Calculated properties

We ran HSE on FeO6SrTe [C2] and found that its integrated molar absorption coefficient of the strongest IR line at the HSE06 level is 1421 km/mol per formula unit, its total IR intensity per unit volume (HSE06) is 55.74 km/mol per Å³, its HSE06-calculated ratio of the strongest infrared line's strength to the summed strength of all lines is 21 % and its frequency of the highest optical mode at Γ calculated with the HSE06 hybrid functional, neglecting LO–TO splitting is 741 cm⁻¹.
We ran HSE on BaBi2Nb2O9 [Cmc2_1] and found that its integrated molar absorption coefficient of the strongest IR line at the HSE06 level is 3111 km/mol per formula unit, its total IR intensity per unit volume (HSE06) is 108.18 km/mol per Å³, its HSE06-calculated ratio of the strongest infrared line's strength to the summed strength of all lines is 14 % and its frequency of the highest optical mode at Γ calculated with the HSE06 hybrid functional, neglecting LO–TO splitting is 897 cm⁻¹.
We ran HSE on F7HgNa3 [Cm] and found that its integrated molar absorption coefficient of the strongest IR line at the HSE06 level is 215 km/mol per formula unit, its total IR intensity per unit volume (HSE06) is 9.58 km/mol per Å³, its HSE06-calculated ratio of the strongest infrared line's strength to the summed strength of all lines is 14 % and its frequency of the highest optical mode at Γ calculated with the HSE06 hybrid functional, neglecting LO–TO splitting is 465 cm⁻¹.
We ran HSE on CrO6Y3 [R-3] and found that its integrated molar absorption coefficient of the strongest IR line at the HSE06 level is 1664 km/mol per formula unit, its total IR intensity per unit volume (HSE06) is 61.80 km/mol per Å³, its HSE06-calculated ratio of the strongest infrared line's strength to the summed strength of all lines is 20 % and its frequency of the highest optical mode at Γ calculated with the HSE06 hybrid functional, neglecting LO–TO splitting is 642 cm⁻¹.
We ran HSE on Ca2MnO6W [P2_1/c] and found that its integrated molar absorption coefficient of the strongest IR line at the HSE06 level is 1190 km/mol per formula unit, its total IR intensity per unit volume (HSE06) is 91.48 km/mol per Å³, its HSE06-calculated ratio of the strongest infrared line's strength to the summed strength of all lines is 11 % and its frequency of the highest optical mode at Γ calculated with the HSE06 hybrid functional, neglecting LO–TO splitting is 824 cm⁻¹.
When Sc4C3 [I-43d] is calculated with HSE, the integrated molar absorption coefficient of the strongest IR line at the HSE06 level is 5968 km/mol per formula unit, the total IR intensity per unit volume (HSE06) is 184.60 km/mol per Å³, the HSE06-calculated ratio of the strongest infrared line's strength to the summed strength of all lines is 35 % and the frequency of the highest optical mode at Γ calculated with the HSE06 hybrid functional, neglecting LO–TO splitting is 618 cm⁻¹.
When AgCrF6 [P-1] is calculated with HSE (remark: relaxed again to a b axis 6% longer than its try's), the integrated molar absorption coefficient of the strongest IR line at the HSE06 level is 1171 km/mol per formula unit, the total IR intensity per unit volume (HSE06) is 31.46 km/mol per Å³, the HSE06-calculated ratio of the strongest infrared line's strength to the summed strength of all lines is 33 % and the frequency of the highest optical mode at Γ calculated with the HSE06 hybrid functional, neglecting LO–TO splitting is 655 cm⁻¹.
When SnSiO4 [I-4] is calculated with HSE, the integrated molar absorption coefficient of the strongest IR line at the HSE06 level is 2110 km/mol per formula unit, the total IR intensity per unit volume (HSE06) is 37.97 km/mol per Å³, the HSE06-calculated ratio of the strongest infrared line's strength to the summed strength of all lines is 50 % and the ν (strongest IR line, HSE06) is 975 cm⁻¹.
We ran HSE on Cu3O6V [Cmc2_1] and found that its integrated molar absorption coefficient of the strongest IR line at the HSE06 level is 1294 km/mol per formula unit, its total IR intensity per unit volume (HSE06) is 55.08 km/mol per Å³ and its HSE06-calculated ratio of the strongest infrared line's strength to the summed strength of all lines is 18 %.